Calculated properties

r2SCAN+rVV10 run on MgScInSe3 [Cmcm, orthorhombic] finished: field gradient Vzz (Mg) = -2.00 ×10²¹ V/m², field gradient's asymmetry (Mg) = 0.05, quadrupole coupling size (Mg) = 9.63 MHz, highest NQR line (Mg) = 2.89 MHz, field gradient Vzz (Sc) = 2.90 ×10²¹ V/m², field gradient's asymmetry (Sc) = 0.09
r²SCAN run on PdTaF6 [I4/mmm, tetragonal] finished: field gradient Vzz (Ta) = 12.3 ×10²¹ V/m², field gradient's asymmetry (Ta) = 0.00, quadrupole coupling size (Ta) = 943 MHz, highest NQR line (Ta) = 202 MHz